At the r2SCAN+rVV10 with HSE06 band edges level, tantalum at an interstitial site (Ta_i) in ZnTe shows an emission width at 300 K (hole capture at charge +1) of 0.27 eV.
According to r2SCAN with HSE06 band edges, a nitrogen-for-oxygen substitution (N_O) in tetragonal zircon BiVO4 has an emission width at 300 K (electron capture at charge 0) of 0.65 eV.
According to r2SCAN with HSE06 band edges, a nitrogen-for-oxygen substitution (N_O) in Al2GeO4F2 (Pnma) (Wyckoff site 4c, atomic coordinates 0.25, 0.25, 0.96) (remark: further charges may be stable) has an emission width at 300 K (hole capture at charge -1) of 0.79 eV.
At the r2SCAN with HSE06 band edges level, an oxygen vacancy (V_O) in K4SnO4 (P-1) (2i Wyckoff site with reduced coordinates (0.03, 0.8, 0.88)) (remark: further charges may be stable) shows an emission width at 300 K (hole capture at charge 0) of 0.54 eV.
At the DD-RSH-CAM level, a silver-for-hafnium substitution (Ag_Hf) in monoclinic HfO2 (P2_1/c) shows an emission width at 300 K (electron capture at charge -2) of 0.76 eV.
According to r2SCAN with HSE06 band edges, a nitrogen-for-oxygen substitution (N_O) in SrTiSiO5 (C2/c) (site (0.19, 0.43, 0.9), multiplicity 8, Wyckoff letter f) (remark: further charges may be stable) has an emission width at 300 K (electron capture at charge 0) of 0.77 eV.
At the r2SCAN with HSE06 band edges level, a fluorine-for-oxygen substitution (F_O) in Li2Mg2(SO4)3 (Pbcn) (crystallographic site 8d, x/a = 0.06, y/b = 0.45, z/c = 0.64) shows an emission width at 300 K (electron capture at charge 0) of 1.04 eV.
According to r2SCAN with HSE06 band edges, interstitial Bi in BiScO4 (Cmmm) has an emission width at 300 K (electron capture at charge +4) of 0.38 eV.
At the HSE06 level, a chlorine-for-oxygen substitution (Cl_O) in BaTi4O9 (Pmmn) (Wyck. 4e, frac. coords [0.25, 0.6, 0.94]) (remark: further charges may be stable) shows an emission width at 300 K (hole capture at charge 0) of 0.67 eV.
According to r2SCAN with HSE06 band edges, an iron-for-tin substitution (Fe_Sn) in MgBeSn2P4 (I-4) (2b position, fractional coordinates 0, 0, 0.5) has an emission width at 300 K (electron capture at charge 0) of 0.25 eV.
According to r2SCAN+rVV10 with HSE06 band edges, Re on Mo's site in W2MoSe6 (P-6m2) has an emission width at 300 K (hole capture at charge 0) of 0.25 eV.
According to r2SCAN+rVV10 with HSE06 band edges, Br vacancy in LiSn2BrCl4 (C2/m) (remark: By its imaginary polar vibration the perfect crystal would distort at 0 K, and these numbers are for the undistorted form) has an emission width at 300 K (hole capture at charge -1) of 0.47 eV.
According to HSE06, a gallium-for-lithium substitution (Ga_Li) in rhombohedral LiNbO3 (R3c) (remark: further charges may be stable) has an emission width at 300 K (hole capture at charge +1) of 0.59 eV.
At the r2SCAN with HSE06 band edges level, an oxygen vacancy (V_O) in ordered Hf0.875Zr0.125O2 (P1) (on the 1a site, fractional coordinates 0.19, 0.55, 0.4) (remark: further charges may be stable) shows an emission width at 300 K (hole capture at charge +1) of 0.63 eV.
At the r2SCAN with HSE06 band edges level, Li on Ca's site in SrCaNF (R3m) (remark: further charges may be stable) shows an emission width at 300 K (electron capture at charge 0) of 0.47 eV.
According to r2SCAN with HSE06 band edges, an oxygen vacancy (V_O) in Sr2Al2O5 (Ima2) (Wyckoff site 8c, atomic coordinates 0.01, 0.75, 0.25) (remark: further charges may be stable) has an emission width at 300 K (hole capture at charge +1) of 0.74 eV.
At the r2SCAN with HSE06 band edges level, Zn vacancy in Mg2ZnP2 (P3m1) (remark: further charges may be stable) shows an emission width at 300 K (electron capture at charge +4) of 0.33 eV.
According to r2SCAN with HSE06 band edges, a chlorine-for-oxygen substitution (Cl_O) in ordered Hf0.25Zr0.75O2 (I-42m) (8i Wyckoff site with reduced coordinates (0.25, 0.25, 0.85)) has an emission width at 300 K (hole capture at charge -1) of 0.55 eV.
According to r2SCAN with HSE06 band edges, an antimony interstitial (Sb_i) in kyawthuite (BiSbO4) (remark: further charges may be stable) has an emission width at 300 K (hole capture at charge +2) of 0.51 eV.
At the r2SCAN with HSE06 band edges level, a barium vacancy (V_Ba) in BaSr2AlO4F (I4/mcm) shows an emission width at 300 K (electron capture at charge -1) of 0.70 eV.
According to r2SCAN with HSE06 band edges, an arsenic-on-tin antisite (As_Sn) in chalcopyrite BeSnAs2 (I-42d) has an emission width at 300 K (electron capture at charge +1) of 0.22 eV.
At the r2SCAN with HSE06 band edges level, an antimony-for-tellurium substitution (Sb_Te) in Y6TeO12 (R-3) (remark: further charges may be stable) shows an emission width at 300 K (electron capture at charge 0) of 0.68 eV.
At the r2SCAN with HSE06 band edges level, a nitrogen-for-oxygen substitution (N_O) in rhombohedral Ca3SiO5 (R3m) (9b position, fractional coordinates 0.12, 0.88, 0.46) (remark: The perfect crystal gains by a distortion that a defect or a carrier set off in another calculation, so it is probably unstable at 0 K, and these numbers are for the undistorted form) shows an emission width at 300 K (electron capture at charge 0) of 0.74 eV.
According to r2SCAN with HSE06 band edges, a fluorine-for-oxygen substitution (F_O) in CsNaTiO3 (Cmcm) (Wyck. 8e, frac. coords [0.29, 0, 0]) has an emission width at 300 K (hole capture at charge 0) of 0.52 eV.
According to r2SCAN with HSE06 band edges, a carbon-for-phosphorus substitution (C_P) in Sr3(BO3)P (P6_3/mmc) has an emission width at 300 K (hole capture at charge -1) of 0.44 eV.
According to r2SCAN with HSE06 band edges, a zinc vacancy (V_Zn) in Zn2SnO4 (P4_122) (on the 4a site, fractional coordinates 0, 0.22, 0) has an emission width at 300 K (electron capture at charge -1) of 0.58 eV.
According to r2SCAN+rVV10 with HSE06 band edges, Zr on Bi's site in bismuthinite (Bi2S3) (Pnma) (site 4c at 0.01 0.25 0.17) (remark: further charges may be stable) has an emission width at 300 K (electron capture at charge +2) of 0.27 eV.
According to r2SCAN with HSE06 band edges, a cerium-for-lithium substitution (Ce_Li) in monoclinic Li3BN2 (Wyck. 4e, frac. coords [0.25, 0.52, 0.5]) (remark: further charges may be stable) has an emission width at 300 K (hole capture at charge +1) of 0.58 eV.
According to r2SCAN with HSE06 band edges, an oxygen vacancy (V_O) in SrMgP3O2N5 (P2_1/c) (Wyck. 4e, frac. coords [0.28, 0.55, 0.45]) (remark: further charges may be stable) has an emission width at 300 K (electron capture at charge +1) of 0.81 eV.
According to r2SCAN with HSE06 band edges, an aluminum-for-germanium substitution (Al_Ge) in Sr2Ge3O8 (C2/m) (4h site at (0, 0.26, 0.5)) has an emission width at 300 K (electron capture at charge 0) of 0.74 eV.
At the r2SCAN with HSE06 band edges level, a sulfur-for-oxygen substitution (S_O) in TiO2-II (remark: further charges may be stable) shows an emission width at 300 K (electron capture at charge +1) of 0.54 eV.
According to r2SCAN with HSE06 band edges, a nitrogen vacancy (V_N) in CaMg3SiN4 (I4_1/a) (site (0.1, 0.42, 0.45), multiplicity 16, Wyckoff letter f) (remark: further charges may be stable) has an emission width at 300 K (electron capture at charge +2) of 0.59 eV.